DFT results

Crystal  Case  Functional  Remark  Shortest adsorbate–surface Mo–O distance [Å]
MoCl5 adsorbed on Ir(111)-(2×2)-O with 0.25 ML O in fcc hollows  not dissociated, surface concentration 0.98E14 cm-2  rev-vdW-DF2  at best metastable, as a reacted form is lower in r2SCAN+rVV10; a bond of the surface opens  1.77